First-principles data

Compound  Symmetry  System  observed  Functional  Remark  CBM effective mass [m0]
MoO9W2  P-3m1, no. 164  -  -  r2SCAN meta-GGA  doubtful  0.24
α-N4Si3  P31c, no. 159  -  N4Si3 (amorphous): electron mass 0.5 m_e (film, approximate value)  GFN1-xTB (tight binding)  -  0.88
AlInN4Sc2  C2, no. 5  -  -  GGA-PBEsol  doubtful  0.48
BiNaS2  R-3m, no. 166  under biaxial strain of +1.6% in the (0001) plane, other dimensions fixed  -  r2SCAN+D3(BJ)  -  0.27